crystal & symmetry & system & functional & remark & result \\
\hline
β-Si$_3$N$_4$ & - & Al on the Si site (Al$_{Si}$), defect conc. 1E20/cm³, zero charge, 1 unpaired e⁻, directional avg. & HSE06 (partly with r2SCAN force constants) + T-matrix and Boltzmann transport & the same calculation in r2SCAN missed its lab check; leaves out scattering by the defect's spin or reorientation; this method makes the pure crystal's conductivity far too high & lattice thermal conductivity at 300 K with defect scattering from the mass difference only 204 W/m·K; κ$_L$ (300 K, defect IFC perturbation only) 121 W/m·K \\
ZnO & - & Pd on the Zn site (Pd$_{Zn}$), charge state +1, 3 unpaired electrons, free-carrier scattering neglected, defect concentration 1 × 10²⁰ cm⁻³, directionally averaged & r2SCAN + T-matrix and Boltzmann transport & this method missed its lab check on dopants that give free carriers; the defect's scattering is probably a little low; leaves out scattering by the defect's spin or reorientation & phonon thermal conductivity k$_{ph}$ at 300 K for a Casimir length of 20 nm 9.20 W/m·K; phonon thermal conductivity k$_{ph}$ at 300 K for a Casimir length of 100 nm 16.1 W/m·K; phonon thermal conductivity k$_{ph}$ at 300 K for a Casimir length of 1000 nm 23.9 W/m·K \\
alpha-Ga2O3 & R-3c & P on O's site, charge +5, P relaxed off the site, like an interstitial beside a vacancy, no free-carrier scattering, 1e20 defects/cm³, averaged over directions & PBEsol (partly with r2SCAN force constants) + T-matrix and Boltzmann transport & the same calculation in r2SCAN missed its lab check on dopants that give free carriers & lattice thermal conductivity at 300 K with defect scattering from the mass difference only 15.2 W/m·K \\
InAs & - & Co on the In site (Co$_{In}$), defect conc. 1E20/cm3, q = -1, 3 unpaired e⁻, excl. free-carrier scattering & PBEsol (partly with r2SCAN force constants) + T-matrix and Boltzmann transport & the same calculation in r2SCAN missed its lab check on dopants that give free carriers; leaves out scattering by the defect's spin or reorientation; the host's gap nearly or wholly closes in this functional & lattice thermal conductivity at 300 K with defect scattering from the mass difference only 18.3 W/m·K \\
bixbyite In2O3 & Ia-3 & Mo on In's site, C2-symmetric In site, charge +2, 1 unpaired electron, no free-carrier scattering, 1e20 defects/cm³ & r2SCAN + T-matrix and Boltzmann transport & this method missed its lab check on dopants that give free carriers; leaves out scattering by the defect's spin or reorientation & lattice thermal conductivity at 300 K with defect scattering from the mass difference only 13.4 W/m·K \\
AlAs & - & interstitial P (P$_{i}$), -1 charge state, excluding phonon scattering by free carriers & HSE06 (partly with r2SCAN force constants) + T-matrix and Boltzmann transport & the same calculation in r2SCAN missed its lab check on dopants that give free carriers; the defect's scattering is probably a little low; from a small supercell, whose images affect the defect strongly & lattice thermal conductivity κ$_L$ (300 K, 1e17 defects/cm³) 99.6 W/m·K; lattice thermal conductivity at 300 K for a defect concentration of 1 × 10¹⁸ cm⁻³ 95.2 W/m·K; κ$_L$ at 300 K with 1 × 10¹⁹ defects/cm³ 70.4 W/m·K; phonon thermal conductivity at 300 K and a defect density of 1 × 10²⁰ cm⁻³ 29.0 W/m·K; lattice part of the thermal conductivity at 300 K with 1 × 10²¹ defects per cm³ 9.37 W/m·K \\
GaAs & - & interstitial Ta (Ta$_{i}$), defect conc. 1E20/cm3, q = +2, 3 unpaired e⁻, excl. free-carrier scattering & r2SCAN + T-matrix and Boltzmann transport & this method missed its lab check on dopants that give free carriers; the defect's scattering is probably a little low; leaves out scattering by the defect's spin or reorientation & lattice thermal conductivity at 300 K with defect scattering from force-constant changes only (defect mass neglected) 26.4 W/m·K \\
4H-SiC & - & Re on the Si site (Re$_{Si}$), 4H phase, 1×10²⁰ defects/cm³ on Si h sites, +1 charge state, spin moment 2 μ$_B$ each, excluding scattering by free carriers, isotropic average & PBEsol (partly with r2SCAN force constants) + T-matrix and Boltzmann transport & the same calculation in r2SCAN missed its lab check on dopants that give free carriers; the defect's scattering is probably a little low; leaves out scattering by the defect's spin or reorientation; from a small supercell, whose images affect the defect strongly & phonon thermal conductivity k$_{ph}$ at 300 K for a Casimir length of 20 nm 24.6 W/m·K; phonon thermal conductivity k$_{ph}$ at 300 K for a Casimir length of 100 nm 50.8 W/m·K; phonon thermal conductivity k$_{ph}$ at 300 K for a Casimir length of 1000 nm 76.5 W/m·K \\
alpha-Al$_2$O$_3$ & - & interstitial Fe (Fe$_{i}$), spin-1/2 defect with q = +3, phonon-electron scattering omitted, mean over crystal directions & PBEsol (partly with r2SCAN force constants) + T-matrix and Boltzmann transport & the same calculation in r2SCAN missed its lab check on dopants that give free carriers; the defect's scattering is probably a little low; leaves out scattering by the defect's spin or reorientation; sensitive to a small gap between the defect's levels & lattice thermal conductivity κ$_L$ (300 K, 1e17 defects/cm³) 36.4 W/m·K; lattice thermal conductivity at 300 K for a defect concentration of 1 × 10¹⁸ cm⁻³ 36.3 W/m·K; κ$_L$ at 300 K with 1 × 10¹⁹ defects/cm³ 34.8 W/m·K; phonon thermal conductivity at 300 K and a defect density of 1 × 10²⁰ cm⁻³ 26.3 W/m·K; lattice part of the thermal conductivity at 300 K with 1 × 10²¹ defects per cm³ 12.8 W/m·K \\
C & Fd-3m & interstitial Cu, charge -2, 1 unpaired electron, no free-carrier scattering & r2SCAN + T-matrix and Boltzmann transport & this method missed its lab check on dopants that give free carriers; leaves out scattering by the defect's spin or reorientation; rough, as it's largely extrapolated to long waves & lattice part of the thermal conductivity at 300 K with 1 × 10²¹ defects per cm³ 90.4 W/m·K \\
wurtzite GaN & P63mc & Pb on Ga's site, charge -1, no free-carrier scattering, 1e20 defects/cm³ & HSE06 (partly with r2SCAN force constants) + T-matrix and Boltzmann transport & the same calculation in r2SCAN missed its lab check on dopants that give free carriers; the defect's scattering is probably a little low & 300 K lattice thermal conductivity k$_{⊥c}$ 77.9 W/m·K; c-axis lattice thermal conductivity κ$_L$ at 300 K 73.9 W/m·K \\
ZnInGaO4 & R3m & interstitial B, ordered model, charge +3, no free-carrier scattering, averaged over directions & PBEsol (partly with r2SCAN force constants) + T-matrix and Boltzmann transport & the same calculation in r2SCAN missed its lab check on dopants that give free carriers; the defect's scattering is probably a little low; rough, as it's largely extrapolated to long waves; the real, disordered material conducts heat much less well & lattice part of the thermal conductivity at 300 K with 1 × 10²¹ defects per cm³ 5.37 W/m·K \\
zinc-blende ZnSe & F-43m & Ga on Zn's site, charge +1, no free-carrier scattering, 1e20 defects/cm³ & PBEsol (partly with r2SCAN force constants) + T-matrix and Boltzmann transport & the same calculation in r2SCAN missed its lab check on dopants that give free carriers; the defect's scattering is probably a little low & phonon thermal conductivity k$_{ph}$ at 300 K for a Casimir length of 20 nm 3.65 W/m·K; phonon thermal conductivity k$_{ph}$ at 300 K for a Casimir length of 100 nm 7.34 W/m·K; phonon thermal conductivity k$_{ph}$ at 300 K for a Casimir length of 1000 nm 13.0 W/m·K \\
MgO & Fm-3m & As on Mg's site, neutral, 1 unpaired electron, 1e20 defects/cm³ & PBEsol (partly with r2SCAN force constants) + T-matrix and Boltzmann transport & the same calculation in r2SCAN missed its lab check; leaves out scattering by the defect's spin or reorientation & lattice thermal conductivity at 300 K with defect scattering from the mass difference only 45.5 W/m·K; κ$_L$ (300 K, defect IFC perturbation only) 38.1 W/m·K \\
AlN & - & Ti on the Al site (Ti$_{Al}$), charge state -1, 2 unpaired electrons, free-carrier scattering neglected, directionally averaged & PBEsol (partly with r2SCAN force constants) + T-matrix and Boltzmann transport & the same calculation in r2SCAN missed its lab check on dopants that give free carriers; the defect's scattering is probably a little low; leaves out scattering by the defect's spin or reorientation & lattice thermal conductivity κ$_L$ (300 K, 1e17 defects/cm³) 312 W/m·K; lattice thermal conductivity at 300 K for a defect concentration of 1 × 10¹⁸ cm⁻³ 305 W/m·K; κ$_L$ at 300 K with 1 × 10¹⁹ defects/cm³ 260 W/m·K; phonon thermal conductivity at 300 K and a defect density of 1 × 10²⁰ cm⁻³ 144 W/m·K; lattice part of the thermal conductivity at 300 K with 1 × 10²¹ defects per cm³ 53.1 W/m·K \\
InP & - & C on the In site (C$_{In}$), defect charge -1, C in a relaxed off-site position, scattering by free carriers excluded, 1e20 defects per cm³ & r2SCAN + T-matrix and Boltzmann transport & this method missed its lab check on dopants that give free carriers; the defect's scattering is probably a little low; rough, as its electronic state depends on the k-points & phonon thermal conductivity k$_{ph}$ at 300 K for a Casimir length of 20 nm 3.13 W/m·K; phonon thermal conductivity k$_{ph}$ at 300 K for a Casimir length of 100 nm 5.89 W/m·K; phonon thermal conductivity k$_{ph}$ at 300 K for a Casimir length of 1000 nm 10.8 W/m·K \\
ZnTe & - & As on the Zn site (As$_{Zn}$), [defect] = 1×10²⁰ cm⁻³, q = +1, ignoring scattering from mobile carriers & PBEsol (partly with r2SCAN force constants) + T-matrix and Boltzmann transport & the same calculation in r2SCAN missed its lab check on dopants that give free carriers; the defect's scattering is probably a little low; from a small supercell, whose images affect the defect strongly & κ$_L$ (300 K, defect IFC perturbation only) 9.12 W/m·K \\
wurtzite InN & P63mc & Ti on In's site, charge +1, no free-carrier scattering, 1e20 defects/cm³, averaged over directions & r2SCAN + T-matrix and Boltzmann transport & this method missed its lab check on dopants that give free carriers; the defect's scattering is probably a little low & κ$_L$ (300 K, defect IFC perturbation only) 81.6 W/m·K \\
Ge & - & Ni on a lattice site (Ni$_{Ge}$), with 1 × 10²⁰ cm⁻³ of charge-neutral defects & PBEsol (partly with r2SCAN force constants) + T-matrix and Boltzmann transport & the same calculation in r2SCAN missed its lab check; rough, as its electronic state depends on the k-points; the host's gap nearly or wholly closes in this functional; rough, as an atom is too loosely held to be harmonic; the force constants are rough & lattice thermal conductivity at 300 K with defect scattering from the mass difference only 49.4 W/m·K; κ$_L$ (300 K, defect IFC perturbation only) 16.5 W/m·K \\
c-BN & - & Cl on the N site (Cl$_{N}$), with 1 × 10²⁰ cm⁻³ of charge-neutral defects & r2SCAN + T-matrix and Boltzmann transport & this method missed its lab check & phonon thermal conductivity k$_{ph}$ at 300 K for a Casimir length of 20 nm 49.2 W/m·K; phonon thermal conductivity k$_{ph}$ at 300 K for a Casimir length of 100 nm 107 W/m·K; phonon thermal conductivity k$_{ph}$ at 300 K for a Casimir length of 1000 nm 198 W/m·K \\
rutile GeO$_2$ & P4$_2$/mnm & interstitial B (B$_{i}$), q = +3, defect density 1×10²⁰ cm⁻³, without phonon-carrier scattering, orientational average & HSE06 (partly with r2SCAN force constants) + T-matrix and Boltzmann transport & the same calculation in r2SCAN missed its lab check on dopants that give free carriers; the defect's scattering is probably a little low & phonon thermal conductivity k$_{ph}$ at 300 K for a Casimir length of 20 nm 12.1 W/m·K; phonon thermal conductivity k$_{ph}$ at 300 K for a Casimir length of 100 nm 19.8 W/m·K; phonon thermal conductivity k$_{ph}$ at 300 K for a Casimir length of 1000 nm 29.5 W/m·K \\
baddeleyite-type HfO$_2$ & - & Cr on the Hf site (Cr$_{Hf}$), charge state -1, 3 unpaired electrons, free-carrier scattering neglected, defect concentration 1 × 10²⁰ cm⁻³, directionally averaged & HSE06 (partly with r2SCAN force constants) + T-matrix and Boltzmann transport & the same calculation in r2SCAN missed its lab check on dopants that give free carriers; the defect's scattering is probably a little low; leaves out scattering by the defect's spin or reorientation; the host's anharmonic force constants fit less well than usual & phonon thermal conductivity k$_{ph}$ at 300 K for a Casimir length of 20 nm 4.95 W/m·K; phonon thermal conductivity k$_{ph}$ at 300 K for a Casimir length of 100 nm 7.61 W/m·K; phonon thermal conductivity k$_{ph}$ at 300 K for a Casimir length of 1000 nm 10.6 W/m·K \\
AlSb & - & interstitial Cu (Cu$_{i}$), [defect] = 1×10²⁰ cm⁻³, q = +1, ignoring scattering from mobile carriers & PBEsol (partly with r2SCAN force constants) + T-matrix and Boltzmann transport & the same calculation in r2SCAN missed its lab check on dopants that give free carriers; the defect's scattering is probably a little low; rough, as an atom is too loosely held to be harmonic & phonon thermal conductivity k$_{ph}$ at 300 K for a Casimir length of 20 nm 3.82 W/m·K; phonon thermal conductivity k$_{ph}$ at 300 K for a Casimir length of 100 nm 7.71 W/m·K; phonon thermal conductivity k$_{ph}$ at 300 K for a Casimir length of 1000 nm 14.7 W/m·K \\
Si & - & Rh on a lattice site (Rh$_{Si}$), 1 × 10²⁰ cm⁻³ neutral defects, each with 1 unpaired spin & PBEsol (partly with r2SCAN force constants) + T-matrix and Boltzmann transport & the same calculation in r2SCAN missed its lab check; leaves out scattering by the defect's spin or reorientation; rough, as its electronic state depends on the k-points & lattice thermal conductivity at 300 K with defect scattering from the mass difference only 70.7 W/m·K; κ$_L$ (300 K, defect IFC perturbation only) 53.4 W/m·K \\